compound & symmetry & case & theory & remark & r2SCAN dissociative adsorption energy of CH$_4$ (adjacent fragments) [eV] \\
\hline
Ta3Ni4 & I4/mmm & (001) surface & r2SCAN & on the second side of (001), C next to Ni, H to Ni and Ta & -0.33 \\